Relaxed structures from a DFT study of Co on Ga's site in Ga7AlAs8 (F-43m)

They can include metastable forms and reference structures, such as a clean host or a free molecule. Learned potentials proposed many of the starting structures, and made any amorphous part.

A periodic cell (Al4As32CoGa27), relaxed in r2SCAN with forces of up to 0.14 eV/Å left:
64
Lattice="0 11.3396 0 -11.3396 0 0 0 0 11.3396" pbc="T T T"
Al -0.018 5.658 0.013
Ga -2.826 8.513 0.01
Al -5.681 11.322 0.013
As -1.328 1.219 1.325
As -10.121 10.011 1.327
As -7.103 1.416 1.404
As -9.924 4.238 1.406
As -4.232 4.223 1.408
As -7.116 7.108 1.408
As -1.429 7.075 1.427
As -4.264 9.911 1.426
Ga -8.567 0.014 2.783
Ga -11.326 2.773 2.783
Ga -5.674 2.83 2.826
Ga -8.508 5.666 2.827
Ga -2.841 5.661 2.836
Ga -5.679 8.5 2.836
Ga -0.012 8.51 2.827
Ga -2.829 11.328 2.826
As -4.248 1.416 4.243
As -1.412 4.225 4.228
As -7.087 4.252 4.243
As -9.924 7.091 4.242
As -7.116 9.927 4.228
As -9.938 1.402 4.266
As -4.263 7.077 4.259
As -1.431 9.909 4.261
Ga -5.666 0.011 5.663
Ga -8.501 2.839 5.657
Ga -2.831 2.831 5.668
Ga -11.329 5.674 5.663
Al -5.675 5.665 5.671
Ga -8.509 8.508 5.668
Ga -2.84 8.499 5.676
Al -0.018 11.322 5.676
As -7.079 1.428 7.076
As -1.411 1.416 7.096
As -9.912 4.261 7.076
As -4.248 4.253 7.081
As -7.087 7.093 7.082
As -1.413 7.106 7.113
As -9.924 9.929 7.095
As -4.233 9.927 7.112
Ga -8.504 0.028 8.497
Ga -11.311 2.837 8.497
Ga -5.659 2.839 8.498
Ga -8.501 5.681 8.498
Ga -2.833 5.666 8.505
Ga -5.673 8.508 8.506
Ga -2.785 0.013 8.562
Ga -11.327 8.555 8.562
As -4.268 1.401 9.934
As -1.41 4.239 9.919
As -7.08 4.259 9.908
As -9.94 7.071 9.933
As -4.245 7.095 9.921
As -7.102 9.93 9.919
As -9.968 1.373 9.956
As -1.326 10.014 10.114
Co -11.282 0.055 11.284
Ga -8.506 2.835 11.304
Ga -2.785 2.772 11.322
Ga -5.666 5.674 11.324
Ga -8.569 8.554 11.322

A periodic cell (Al4As32CoGa27, atomic moments summing to 1.9 μB), relaxed in r2SCAN with forces of up to 0.22 eV/Å left:
64
Lattice="0 11.3396 0 -11.3396 0 0 0 0 11.3396" pbc="T T T"
Ga -2.83 2.834 0.001
Al -0.011 5.664 0
Ga -8.506 8.51 0.001
Ga -2.83 8.51 0.002
Al -5.676 11.329 0
Co -0.019 11.32 0.025
As -1.391 1.354 1.337
As -9.985 9.949 1.337
As -7.091 1.419 1.404
As -9.921 4.249 1.405
As -4.253 4.254 1.418
As -7.086 7.087 1.418
As -1.419 7.082 1.417
As -4.258 9.921 1.417
Ga -8.522 0.004 2.8
Ga -2.828 0.015 2.813
Ga -11.336 2.817 2.8
Ga -5.673 2.84 2.831
Ga -8.5 5.667 2.831
Ga -2.836 5.678 2.835
Ga -11.325 8.512 2.813
Ga -5.662 8.504 2.836
As -9.941 1.399 4.24
As -4.253 1.42 4.247
As -1.421 4.244 4.24
As -9.919 7.087 4.247
As -7.096 9.919 4.24
As -1.414 9.925 4.234
As -7.091 4.249 4.252
As -4.255 7.085 4.261
Ga -5.669 0.014 5.671
Ga -8.51 2.83 5.659
Ga -2.833 2.838 5.67
Ga -11.326 5.671 5.671
Al -5.671 5.668 5.669
Ga -8.501 8.507 5.67
Ga -2.824 8.516 5.659
Al -0.012 11.328 5.671
As -7.1 1.413 7.088
As -1.413 1.42 7.086
As -9.927 4.24 7.088
As -4.255 4.254 7.082
As -7.085 7.084 7.082
As -1.417 7.101 7.093
As -9.92 9.927 7.086
As -4.239 9.922 7.093
Ga -8.527 0.018 8.533
Ga -2.811 0.021 8.534
Ga -11.322 2.813 8.533
Ga -5.67 2.837 8.498
Ga -8.503 5.67 8.498
Ga -2.83 5.672 8.499
Ga -11.319 8.53 8.535
Ga -5.668 8.51 8.499
As -4.266 1.417 9.928
As -7.091 4.248 9.915
As -1.421 4.251 9.915
As -9.923 7.074 9.928
As -4.251 7.089 9.912
As -7.089 9.919 9.915
As -10.008 1.332 9.995
As -1.371 9.97 9.997
Ga -8.526 2.814 11.313
Ga -5.67 5.67 11.333

A periodic cell (Al4As32CoGa27, atomic moments summing to 3.2 μB), relaxed in r2SCAN with forces of up to 0.19 eV/Å left:
64
Lattice="0 11.3396 0 -11.3396 0 0 0 0 11.3396" pbc="T T T"
Ga -2.817 2.817 0.005
Al -0.004 5.665 0.005
Ga -8.523 8.524 0.005
Al -5.675 11.336 0.004
Co -0.012 11.329 0.019
As -7.092 1.416 1.415
As -1.374 1.375 1.372
As -9.924 4.248 1.415
As -4.252 4.244 1.411
As -7.095 7.088 1.41
As -1.422 7.091 1.412
As -4.248 9.919 1.412
As -9.966 9.967 1.371
Ga -2.82 0.034 2.817
Ga -5.674 2.839 2.83
Ga -0.013 2.82 2.817
Ga -8.5 5.667 2.83
Ga -2.829 5.68 2.831
Ga -11.306 8.52 2.816
Ga -5.659 8.511 2.83
Ga -8.52 11.327 2.817
As -9.932 1.408 4.249
As -1.419 4.248 4.246
As -7.091 9.921 4.245
As -1.418 9.921 4.236
As -4.261 1.419 4.251
As -7.09 4.25 4.252
As -9.921 7.078 4.252
As -4.262 7.077 4.25
Ga -5.669 0.001 5.669
Al -0.001 -0.001 5.672
Ga -8.506 2.834 5.666
Ga -2.832 2.841 5.669
Al -5.675 5.666 5.672
Ga 0 5.67 5.67
Ga -8.499 8.508 5.668
Ga -2.831 8.509 5.655
As -7.1 1.408 7.09
As -1.425 1.416 7.085
As -9.931 4.239 7.091
As -4.257 4.251 7.086
As -7.09 7.083 7.086
As -1.417 7.091 7.079
As -9.924 9.914 7.085
As -4.249 9.922 7.079
Ga -8.522 0.015 8.527
Ga -11.325 2.817 8.528
Ga -5.662 2.832 8.506
Ga -8.508 5.678 8.507
Ga -2.829 5.674 8.497
Ga -5.666 8.51 8.497
Ga -0.016 8.522 8.518
Ga -2.819 11.324 8.517
As -4.258 1.403 9.922
As -7.103 4.236 9.921
As -1.425 4.252 9.916
As -9.936 7.082 9.923
As -4.255 7.085 9.915
As -7.088 9.914 9.916
As -9.997 1.341 9.977
As -1.365 9.977 9.956
Ga -8.529 2.811 11.324
Ga -5.664 5.676 11.335
Ga -2.808 8.532 11.31

A periodic cell (Al4As32CoGa27, charge +2), relaxed in r2SCAN:
64
Lattice="0 11.3396 0 -11.3396 0 0 0 0 11.3396" pbc="T T T"
Ga -8.528 2.812 0.033
Al -0.009 5.668 0.006
Ga -2.819 8.521 0.012
Al -5.672 11.33 0.006
Co -0.045 11.295 0.035
As -1.316 1.36 1.314
As -9.98 10.024 1.314
As -7.078 1.418 1.416
As -4.24 4.245 1.421
As -9.923 4.261 1.417
As -7.095 7.1 1.421
As -1.416 7.091 1.409
As -4.249 9.924 1.409
Ga -8.5 0.044 2.831
Ga -11.296 2.839 2.831
Ga -5.666 2.845 2.837
Ga -8.495 5.674 2.836
Ga -2.836 5.684 2.833
Ga -5.656 8.504 2.834
Ga -0.017 8.526 2.809
Ga -2.813 11.322 2.809
As -4.236 1.417 4.233
As -1.427 4.245 4.239
As -9.923 7.104 4.233
As -7.095 9.913 4.239
As -1.413 9.926 4.243
As -9.932 1.408 4.265
As -7.092 4.249 4.253
As -4.262 7.078 4.256
Ga -2.836 8.503 5.648
Ga -5.673 0.016 5.67
Ga -8.501 2.839 5.673
Ga -2.84 2.843 5.667
Ga -11.324 5.667 5.669
Al -5.675 5.665 5.67
Ga -8.496 8.5 5.667
Al -0.01 11.33 5.67
As -7.114 1.409 7.107
As -1.42 1.415 7.078
As -9.93 4.227 7.107
As -4.26 4.249 7.087
As -7.091 7.08 7.087
As -1.428 7.098 7.087
As -9.925 9.92 7.077
As -4.242 9.912 7.087
Ga -2.835 0.04 8.499
Ga -5.678 2.838 8.496
Ga -0.033 2.805 8.532
Ga -8.502 5.662 8.497
Ga -2.839 5.671 8.49
Ga -11.302 8.506 8.499
Ga -5.669 8.501 8.49
Ga -8.535 11.305 8.531
As -4.27 1.409 9.926
As -7.11 4.229 9.925
As -1.418 4.262 9.918
As -9.932 7.07 9.925
As -4.24 7.099 9.916
As -7.079 9.92 9.918
As -1.327 10.014 9.979
As -10.064 1.274 10.072
Ga -2.832 2.837 11.29
Ga -5.673 5.667 11.321
Ga -8.504 8.507 11.29

A periodic cell (Al4As32CoGa27, charge +2, atomic moments summing to 3.1 μB), relaxed in r2SCAN with forces of up to 0.26 eV/Å left:
64
Lattice="0 11.3396 0 -11.3396 0 0 0 0 11.3396" pbc="T T T"
Ga -2.828 2.833 0.005
Ga -5.659 5.681 0.001
Ga -8.506 8.512 0.005
Co -0.009 11.331 0.019
As -1.393 1.353 1.337
As -9.986 9.947 1.337
As -7.094 1.416 1.413
As -9.924 4.245 1.413
As -4.255 4.247 1.416
As -7.093 7.085 1.416
As -1.425 7.076 1.422
As -4.264 9.915 1.422
Ga -8.524 0 2.798
Ga -2.824 0.02 2.807
Ga -5.672 2.843 2.827
Ga 0 2.816 2.798
Ga -8.497 5.668 2.827
Ga -2.836 5.682 2.836
Ga -11.32 8.516 2.807
Ga -5.658 8.504 2.836
As -9.943 1.397 4.24
As -4.255 1.419 4.249
As -7.092 4.248 4.249
As -1.419 4.236 4.241
As -9.921 7.085 4.25
As -7.104 9.921 4.241
As -1.422 9.918 4.24
As -4.261 7.078 4.266
Ga -8.507 2.833 5.643
Ga -5.658 0.005 5.661
Ga -2.829 2.842 5.671
Ga -11.335 5.682 5.661
Al -5.676 5.664 5.675
Ga -8.498 8.511 5.671
Ga -2.825 8.515 5.656
Al -0.004 11.335 5.673
As -7.105 1.412 7.092
As -1.421 1.417 7.09
As -9.928 4.235 7.092
As -4.254 4.251 7.085
As -7.089 7.086 7.085
As -1.417 7.099 7.101
As -9.923 9.919 7.09
As -4.241 9.923 7.101
Ga -8.515 0.016 8.519
Ga -2.809 0.016 8.536
Ga -11.324 2.825 8.519
Ga -5.657 2.838 8.497
Ga -8.501 5.683 8.497
Ga -2.827 5.671 8.496
Ga -11.324 8.531 8.536
Ga -5.669 8.512 8.496
As -4.265 1.414 9.93
As -7.097 4.242 9.917
As -1.428 4.247 9.917
As -9.926 7.075 9.93
As -4.252 7.087 9.914
As -7.093 9.911 9.916
As -10.006 1.334 9.993
As -1.37 9.97 9.999
Ga -8.513 2.827 11.318
Al -0.003 5.661 11.333
Ga -2.824 8.516 11.337
Al -5.679 11.337 11.333

A periodic cell (Al4As32CoGa27, charge +2, atomic moments summing to 1.8 μB), relaxed in r2SCAN:
64
Lattice="0 11.3396 0 -11.3396 0 0 0 0 11.3396" pbc="T T T"
Al -0.007 5.665 0.013
Ga -2.816 8.524 -0.001
Al -5.675 11.333 0.013
Co -0.015 11.325 0.022
As -1.376 1.349 1.372
As -7.1 1.416 1.405
As -9.924 4.24 1.405
As -4.249 4.232 1.412
As -7.107 7.091 1.411
As -1.426 7.086 1.418
As -4.254 9.913 1.417
As -9.991 9.964 1.372
Ga -8.516 0.018 2.82
Ga -2.823 0.01 2.825
Ga -11.322 2.824 2.82
Ga -5.673 2.834 2.828
Ga -8.506 5.667 2.827
Ga -2.83 5.679 2.831
Ga -11.329 8.517 2.825
Ga -5.661 8.51 2.831
As -4.255 1.413 4.244
As -7.092 4.248 4.242
As -1.424 4.242 4.244
As -9.927 7.085 4.244
As -7.098 9.916 4.244
As -1.426 9.914 4.24
As -9.934 1.406 4.257
As -4.267 7.073 4.25
Ga -5.665 0.014 5.672
Ga -8.499 2.841 5.664
Ga -2.831 2.839 5.67
Ga -11.326 5.675 5.672
Al -5.675 5.664 5.67
Ga -8.501 8.509 5.67
Ga -2.833 8.507 5.657
Al -0.004 11.335 5.673
As -7.1 1.413 7.087
As -1.416 1.418 7.088
As -9.928 4.239 7.087
As -4.253 4.25 7.087
As -7.09 7.086 7.087
As -1.424 7.096 7.091
As -9.922 9.924 7.088
As -4.244 9.916 7.091
Ga -8.519 0.028 8.521
Ga -2.817 0.02 8.515
Ga -11.311 2.82 8.521
Ga -5.661 2.84 8.499
Ga -8.5 5.679 8.499
Ga -2.825 5.671 8.504
Ga -11.32 8.523 8.515
Ga -5.669 8.515 8.503
As -4.27 1.401 9.924
As -7.102 4.238 9.916
As -1.411 4.244 9.913
As -9.939 7.07 9.924
As -4.25 7.09 9.916
As -7.096 9.929 9.913
As -10.008 1.331 9.991
As -1.368 9.971 9.987
Ga -8.521 2.819 11.317
Ga -2.816 2.82 11.306
Ga -5.661 5.678 11.323
Ga -8.519 8.524 11.306

A periodic cell (Al4As32CoGa27, charge -2, atomic moments summing to 1.8 μB), relaxed in r2SCAN with forces of up to 0.19 eV/Å left:
64
Lattice="0 11.3396 0 -11.3396 0 0 0 0 11.3396" pbc="T T T"
Ga -2.801 2.78 0.04
Al -0.015 5.662 0.011
Ga -8.56 8.539 0.04
Al -5.679 11.324 0.011
As -1.333 1.308 1.329
As -10.031 10.007 1.329
As -7.101 1.409 1.419
As -9.931 4.238 1.42
As -4.25 4.247 1.411
As -7.093 7.091 1.412
As -1.421 7.103 1.416
As -4.237 9.919 1.417
Ga -2.805 0.051 2.799
Ga -5.676 2.831 2.829
Ga -0.045 2.781 2.796
Ga -8.509 5.664 2.829
Ga -2.831 5.673 2.827
Ga -11.289 8.535 2.799
Ga -5.666 8.51 2.827
Ga -8.558 11.296 2.795
As -1.416 4.247 4.246
As -7.093 9.925 4.246
As -1.421 9.919 4.23
As -9.938 1.401 4.253
As -4.258 1.418 4.254
As -7.091 4.249 4.253
As -9.922 7.082 4.254
As -4.257 7.083 4.254
Ga -5.67 0.005 5.667
Ga -8.516 2.825 5.66
Ga -2.833 2.831 5.673
Ga -11.335 5.669 5.667
Al -5.674 5.666 5.669
Ga -8.508 8.506 5.673
Ga -2.83 8.51 5.662
Al -0.016 11.324 5.672
As -7.088 1.418 7.083
As -1.425 1.406 7.097
As -9.922 4.253 7.084
As -4.258 4.25 7.086
As -7.089 7.082 7.087
As -1.415 7.09 7.089
As -9.933 9.914 7.096
As -4.25 9.924 7.089
Ga -8.52 0.025 8.512
Ga -11.316 2.821 8.512
Ga -5.663 2.824 8.511
Ga -8.515 5.676 8.512
Ga -2.832 5.664 8.505
Ga -5.676 8.507 8.506
Ga -0.046 8.54 8.556
Ga -2.8 11.294 8.556
As -9.945 1.395 9.937
As -4.258 1.4 9.934
As -1.424 4.238 9.928
As -7.086 4.252 9.918
As -9.939 7.082 9.934
As -4.257 7.081 9.918
As -7.103 9.915 9.928
As -1.332 10.008 10.029
Co -11.281 0.058 11.279
Ga -8.519 2.821 11.307
Ga -5.671 5.67 11.333
Ga -2.805 8.536 11.285

A periodic cell (Al4As32CoGa27, charge -1, atomic moments summing to 2.6 μB), relaxed in r2SCAN with forces of up to 0.15 eV/Å left:
64
Lattice="0 11.3396 0 -11.3396 0 0 0 0 11.3396" pbc="T T T"
Ga -2.821 2.818 0.006
Al -0.008 5.664 0.004
Ga -8.521 8.519 0.006
Al -5.675 11.332 0.004
Co -0.023 11.317 0.016
As -7.089 1.42 1.413
As -1.369 1.38 1.366
As -9.92 4.251 1.414
As -4.25 4.253 1.414
As -7.087 7.091 1.414
As -1.417 7.096 1.411
As -4.243 9.923 1.411
As -9.959 9.97 1.367
Ga -2.818 0.032 2.811
Ga -5.671 2.837 2.83
Ga -0.008 2.819 2.816
Ga -8.502 5.668 2.83
Ga -2.831 5.678 2.829
Ga -11.308 8.522 2.811
Ga -5.661 8.509 2.829
Ga -8.52 11.332 2.816
As -1.416 4.252 4.247
As -7.088 9.923 4.247
As -1.415 9.925 4.236
As -9.93 1.41 4.255
As -4.256 1.42 4.252
As -7.089 4.251 4.253
As -9.919 7.085 4.252
As -4.258 7.082 4.254
Ga -5.673 0.004 5.671
Ga -8.509 2.831 5.667
Ga -2.834 2.838 5.668
Ga -11.335 5.667 5.671
Al -5.674 5.666 5.668
Ga -8.502 8.506 5.669
Ga -2.831 8.509 5.655
Al -0.008 11.332 5.669
As -7.097 1.412 7.093
As -1.418 1.418 7.083
As -9.928 4.243 7.093
As -4.258 4.252 7.084
As -7.087 7.081 7.084
As -1.419 7.09 7.083
As -9.922 9.922 7.083
As -4.249 9.921 7.083
Ga -8.536 0.018 8.53
Ga -11.322 2.804 8.53
Ga -5.671 2.831 8.505
Ga -8.509 5.669 8.505
Ga -2.833 5.667 8.499
Ga -5.673 8.507 8.499
Ga -0.008 8.518 8.516
Ga -2.822 11.332 8.516
As -4.26 1.41 9.927
As -7.097 4.243 9.924
As -1.418 4.25 9.918
As -9.93 7.08 9.927
As -4.256 7.083 9.915
As -7.089 9.922 9.918
As -9.995 1.345 9.988
As -1.371 9.969 9.953
Ga -8.536 2.804 11.315
Ga -5.674 5.666 11.332
Ga -2.818 8.523 11.303

A periodic cell (Al4As32CoGa27, charge +1, atomic moments summing to 1.2 μB), relaxed in r2SCAN:
64
Lattice="0 11.3396 0 -11.3396 0 0 0 0 11.3396" pbc="T T T"
Al -0.012 5.663 0.007
Al -5.677 11.327 0.008
Co -0.021 11.319 0.015
As -1.371 1.344 1.369
As -7.094 1.42 1.406
As -9.919 4.246 1.406
As -4.245 4.243 1.416
As -7.097 7.095 1.415
As -1.42 7.088 1.416
As -4.252 9.92 1.416
As -9.996 9.969 1.368
Ga -8.518 0.024 2.815
Ga -2.825 -0.001 2.821
Ga -11.315 2.822 2.815
Ga -5.669 2.833 2.826
Ga -8.507 5.67 2.827
Ga -2.832 5.676 2.829
Ga -5.665 8.508 2.829
Ga -0.002 8.515 2.821
As -4.249 1.413 4.244
As -7.091 4.249 4.243
As -1.42 4.243 4.241
As -9.927 7.091 4.243
As -7.097 9.92 4.242
As -1.421 9.919 4.247
As -9.931 1.409 4.263
As -4.263 7.077 4.256
Ga -5.671 0.017 5.669
Ga -8.501 2.84 5.668
Ga -2.831 2.833 5.666
Ga -11.323 5.669 5.668
Al -5.676 5.664 5.671
Ga -8.507 8.509 5.666
Ga -2.834 8.506 5.659
Al -0.012 11.328 5.671
As -7.096 1.414 7.09
As -1.41 1.421 7.089
As -9.926 4.244 7.091
As -4.249 4.249 7.087
As -7.091 7.091 7.087
As -1.42 7.096 7.093
As -9.919 9.93 7.089
As -4.244 9.919 7.093
Ga -8.526 0.023 8.522
Ga -2.818 0.025 8.516
Ga -11.317 2.814 8.522
Ga -5.673 2.839 8.496
Ga -8.501 5.668 8.496
Ga -2.831 5.671 8.503
Ga -11.314 8.521 8.515
Ga -5.669 8.509 8.503
As -4.269 1.409 9.927
As -7.096 4.244 9.921
As -1.411 4.246 9.914
As -9.931 7.072 9.927
As -4.248 7.092 9.922
As -7.094 9.929 9.914
As -10.004 1.336 9.999
As -1.372 9.968 9.989
Ga -8.525 2.814 11.314
Ga -2.819 2.82 11.31
Ga -5.672 5.668 11.319
Ga -8.519 8.521 11.31
Ga -2.824 8.516 11.337

A periodic cell (Al4As32CoGa27, charge +1, atomic moments summing to 2.5 μB), relaxed in r2SCAN with forces of up to 0.23 eV/Å left:
64
Lattice="0 11.3396 0 -11.3396 0 0 0 0 11.3396" pbc="T T T"
Al -0.005 5.663 0.002
Ga -2.817 8.523 0.006
Al -5.676 11.334 0.002
Co -0.008 11.333 0.03
As -1.397 1.354 1.34
As -9.986 9.943 1.34
As -7.095 1.415 1.406
As -9.925 4.245 1.406
As -4.256 4.246 1.414
As -7.094 7.084 1.414
As -1.423 7.077 1.417
As -4.263 9.917 1.417
Ga -8.524 0.001 2.802
Ga -2.827 0.021 2.817
Ga -11.338 2.816 2.802
Ga -5.675 2.841 2.831
Ga -8.498 5.665 2.831
Ga -2.834 5.681 2.838
Ga -11.319 8.513 2.817
Ga -5.659 8.506 2.838
As -9.94 1.4 4.24
As -4.259 1.418 4.245
As -7.092 4.247 4.249
As -1.421 4.239 4.238
As -9.922 7.081 4.245
As -7.1 9.919 4.238
As -1.419 9.921 4.234
As -4.262 7.077 4.258
Ga -5.664 0.009 5.67
Ga -8.505 2.835 5.661
Ga -2.831 2.841 5.67
Ga -11.331 5.676 5.671
Al -5.675 5.666 5.674
Ga -8.499 8.508 5.67
Ga -2.826 8.514 5.659
Al -0.003 11.336 5.674
As -7.102 1.409 7.086
As -1.419 1.418 7.088
As -9.931 4.238 7.086
As -4.255 4.251 7.083
As -7.088 7.086 7.084
As -1.419 7.1 7.091
As -9.921 9.92 7.088
As -4.24 9.921 7.09
Ga -8.514 0.018 8.532
Ga -2.809 0.014 8.534
Ga -11.322 2.826 8.531
Ga -5.662 2.839 8.499
Ga -8.501 5.678 8.5
Ga -2.828 5.675 8.499
Ga -11.325 8.531 8.534
Ga -5.664 8.512 8.499
As -4.267 1.41 9.922
As -7.099 4.241 9.913
As -1.427 4.252 9.914
As -9.929 7.073 9.922
As -4.248 7.091 9.914
As -7.088 9.913 9.913
As -10.011 1.329 9.984
As -1.363 9.977 9.995
Ga -8.519 2.821 11.321
Ga -2.828 2.833 11.337
Ga -5.659 5.681 11.337
Ga -8.507 8.512 11.337

A periodic cell (Al4As32CoGa27, charge +1, atomic moments summing to 3.8 μB), relaxed in r2SCAN with forces of up to 0.22 eV/Å left:
64
Lattice="0 11.3396 0 -11.3396 0 0 0 0 11.3396" pbc="T T T"
Ga -2.817 2.817 0.011
Ga -5.665 5.675 0.002
Ga -8.523 8.523 0.012
Co -0.011 11.329 0.008
As -7.091 1.414 1.42
As -1.369 1.375 1.367
As -9.925 4.249 1.42
As -4.251 4.244 1.414
As -7.096 7.089 1.414
As -1.424 7.093 1.416
As -4.247 9.916 1.417
As -9.965 9.971 1.367
Ga -2.814 0.034 2.807
Ga -5.673 2.841 2.826
Ga -0.014 2.819 2.814
Ga -8.499 5.667 2.827
Ga -2.832 5.684 2.828
Ga -11.306 8.526 2.807
Ga -5.656 8.508 2.828
Ga -8.521 11.326 2.814
As -1.418 4.246 4.247
As -7.093 9.922 4.247
As -1.423 9.918 4.24
As -9.936 1.403 4.25
As -4.257 1.421 4.253
As -7.09 4.249 4.253
As -9.919 7.082 4.253
As -4.261 7.079 4.261
Ga -8.509 2.83 5.65
Ga -5.664 -0.001 5.658
Ga -2.829 2.842 5.668
Al -5.677 5.664 5.673
Ga -0.001 5.676 5.658
Ga -8.498 8.51 5.668
Ga -2.829 8.51 5.655
Al -0.004 11.336 5.673
As -7.103 1.413 7.097
As -1.427 1.414 7.088
As -9.927 4.237 7.097
As -4.256 4.25 7.086
As -7.09 7.085 7.087
As -1.416 7.086 7.088
As -9.925 9.912 7.088
As -4.254 9.924 7.088
Ga -8.523 0.014 8.516
Ga -11.326 2.817 8.515
Ga -5.656 2.832 8.504
Ga -8.507 5.684 8.504
Ga -2.829 5.668 8.495
Ga -5.671 8.511 8.495
Ga -0.016 8.523 8.519
Ga -2.818 11.323 8.519
As -4.255 1.405 9.929
As -7.101 4.239 9.924
As -1.426 4.246 9.92
As -9.934 7.085 9.929
As -4.261 7.078 9.915
As -7.094 9.914 9.919
As -9.993 1.348 9.991
As -1.37 9.97 9.964
Ga -8.52 2.82 11.323
Al -0.003 5.664 11.337
Ga -2.816 8.524 11.3
Al -5.676 11.337 11.337

A periodic cell (Al4As32CoGa27), relaxed in r2SCAN with forces of up to 0.11 eV/Å left:
64
Lattice="0 11.3396 0 -11.3396 0 0 0 0 11.3396" pbc="T T T"
Al -5.674 0.001 0.009
Ga -2.778 2.842 0.049
Al -11.305 5.663 0
Ga -2.825 8.502 0.003
Ga -11.328 0.056 0.056
As -7.098 1.428 1.414
As -9.947 4.219 1.442
As -4.252 4.246 1.419
As -7.075 7.1 1.402
As -1.401 7.074 1.413
As -9.925 9.922 1.422
As -4.239 9.93 1.413
As -1.32 1.516 1.613
Ga -2.823 0.01 2.84
Ga -8.563 0.061 2.829
Ga -5.671 2.828 2.839
Co -11.269 2.899 2.776
Ga -2.779 5.616 2.824
Ga -8.499 5.674 2.798
Ga -5.656 8.509 2.822
Ga -0.006 8.504 2.838
As -10.125 1.496 4.174
As -1.324 4.052 4.157
As -7.099 4.252 4.239
As -9.922 7.075 4.239
As -4.235 7.054 4.25
As -7.111 9.942 4.243
As -4.261 1.409 4.26
As -1.427 9.91 4.258
Ga -8.562 2.839 5.609
Ga -11.329 5.611 5.615
Ga -5.68 -0.001 5.667
Ga -2.828 2.831 5.663
Al -5.676 5.659 5.666
Ga -8.506 8.504 5.663
Ga -2.839 8.493 5.666
Al -0.027 11.338 5.671
As -7.11 1.423 7.065
As -1.429 1.41 7.098
As -9.924 4.245 7.088
As -4.244 4.255 7.08
As -7.082 7.091 7.079
As -1.409 7.063 7.062
As -9.921 9.931 7.076
As -4.253 9.922 7.087
Ga -8.505 0.004 8.502
Ga -2.837 0.002 8.517
Ga -5.657 2.845 8.499
Ga -0.006 2.828 8.504
Ga -8.498 5.681 8.495
Ga -2.826 5.667 8.503
Ga -11.321 8.51 8.499
Ga -5.666 8.509 8.499
As -9.92 1.427 9.93
As -7.073 4.266 9.907
As -1.403 4.255 9.929
As -9.916 7.091 9.917
As -4.245 7.09 9.918
As -7.082 9.929 9.916
As -1.409 9.944 9.946
As -4.236 1.417 9.953
Ga -8.497 2.868 11.329
Ga -5.659 5.677 11.332
Ga -8.499 8.514 11.327

A periodic cell (Al4As32CoGa27, atomic moments summing to 1.9 μB), relaxed in r2SCAN with forces of up to 0.21 eV/Å left:
64
Lattice="0 11.3396 0 -11.3396 0 0 0 0 11.3396" pbc="T T T"
Ga -11.318 0.039 0.035
Al -5.667 0.002 0.003
Ga -8.518 2.861 0.029
Ga -2.814 2.85 0.012
Al -11.322 5.645 0.029
As -7.085 1.418 1.411
As -4.258 4.261 1.41
As -7.088 7.09 1.409
As -1.416 7.087 1.409
As -9.914 9.921 1.418
As -4.246 9.928 1.411
As -1.379 1.483 1.492
As -10 4.178 1.485
Ga -8.501 0.014 2.844
Ga -2.825 0.009 2.835
Ga -5.666 2.834 2.829
Ga -8.518 5.652 2.802
Ga -2.827 5.672 2.835
Ga -5.661 8.505 2.83
Ga -0.003 8.508 2.83
Co -0.007 2.815 2.859
As -9.979 1.445 4.187
As -1.392 4.185 4.166
As -7.086 4.258 4.238
As -9.918 7.084 4.238
As -4.257 1.415 4.253
As -4.255 7.083 4.258
As -7.082 9.922 4.253
As -1.411 9.925 4.253
Ga -8.509 2.832 5.631
Ga -2.826 2.848 5.649
Ga -11.331 5.646 5.629
Al -11.32 0.009 5.655
Al -5.672 5.668 5.669
Ga -8.498 8.505 5.668
Ga -2.829 8.508 5.662
Ga -5.662 11.337 5.672
As -7.09 1.415 7.077
As -1.409 1.422 7.071
As -9.924 4.243 7.069
As -4.248 4.256 7.081
As -7.086 7.086 7.084
As -1.415 7.079 7.072
As -9.917 9.925 7.083
As -4.242 9.925 7.091
Ga -8.498 0.003 8.505
Ga -2.819 0.017 8.501
Ga -5.662 2.846 8.505
Ga -0.002 2.834 8.5
Ga -8.503 5.673 8.498
Ga -2.828 5.672 8.5
Ga -11.316 8.505 8.507
Ga -5.663 8.51 8.499
As -9.916 1.428 9.924
As -4.246 1.413 9.929
As -7.093 4.253 9.921
As -1.409 4.26 9.919
As -9.929 7.071 9.93
As -4.248 7.092 9.916
As -7.081 9.925 9.918
As -1.411 9.94 9.931
Ga -5.671 5.678 11.329
Ga -8.499 8.505 11.327
Ga -2.825 8.512 11.338
